MgHgTe₂ in Pmn2₁ by GW (G0W0 from r2SCAN) -> calculated least direct gap 1.58 eV, quasiparticle weight at valence top 0.76, quasiparticle weight at conduction bottom 0.79, calculated band gap with spin-orbit coupling 1.39 eV, calculated least direct gap with spin-orbit coupling 1.39 eV
HfFe4Sb in F-43m by r2SCAN -> unscreened plasma energy of free electrons 1.56 eV, lowest plasmon 18.46 eV, sunlight absorbed by an opaque piece 41 %, daylight through a 10 nm film 15 %, mean interband ε2 from 800 to 2500 nm 43